First-principles data

* KGeF2Cl (P21/m), (010) surface, 8.8 Å film: r2SCAN surface energy 0.16 J m-2
* BaAu₄As₂ (C2/m, no. 12), (100) slab, film thickness 4.0 Å: r2SCAN+D3(BJ)-ATM+SOC (remark: doubtful: it includes the strain energy of another functional's geometry) surface energy 0.80 J m-2
* SnZnO₂ (Pm, no. 6), (010) slab, film thickness 15.3 Å: vdW-DF2 (remark: doubtful: it includes the strain energy of another functional's geometry) surface energy 0.42 J m-2
* Ra2AsI (R-3m), (11-20) surface, 4.9 Å film: HSE06 surface energy 0.38 J m-2
* Ba2MgP2 (Cmc21), (100) surface, 6.6 Å film: BEEF-vdW (remark: doubtful: it includes the strain energy of another functional's geometry) surface energy 0.88 J m-2
* Zr₄TaN₄ (I4/m, no. 87), (001) slab, film thickness 9.2 Å: rev-vdW-DF2 (remark: doubtful: it includes the strain energy of another functional's geometry) surface energy 1.89 J m-2
* MgZrSn (P4/nmm), (001) surface, 7.8 Å film: TM (remark: doubtful: it includes the strain energy of another functional's geometry) surface energy 1.50 J m-2
* Ta₈Rh (I4/mmm, no. 139), (100) slab, film thickness 9.7 Å: r2SCAN surface energy 3.23 J m-2
* SrAg2Zn2 (P4/nmm), (100) surface, 6.7 Å film: PBEsol surface energy 0.82 J m-2
* Ta₄Mo (R3̄m, no. 166), (101̄1) slab, film thickness 11.5 Å: PET-OMat-S (machine-learned potential) surface energy 2.76 J m-2
* Fe₂Ir (Cmcm, no. 63), (001) slab, film thickness 8.0 Å: SevenNet-0 (machine-learned potential) (remark: not the ground state) surface energy 1.67 J m-2
* In2S3 (Imm2), (110) surface, 11.2 Å film: HSE06 surface energy 0.38 J m-2
* Sr₂RuH₆ (Fm3̄m, no. 225), (111) slab, film thickness 13.0 Å: LDA surface energy 0.65 J m-2
* Sr2Bi2O2S3 (C2/m), (010) surface, 7.9 Å film: HSE06 surface energy 0.50 J m-2
* MgSc₃Au₂ (P4/mmm, no. 123), (101) slab, film thickness 13.0 Å: HISS (remark: doubtful: it includes the strain energy of another functional's geometry) surface energy 1.43 J m-2
* CaSnO₃ (calcium metastannate) (Pnma, no. 62), (100) slab, film thickness 11.4 Å: N12 (remark: doubtful: it includes the strain energy of another functional's geometry) surface energy 1.26 J m-2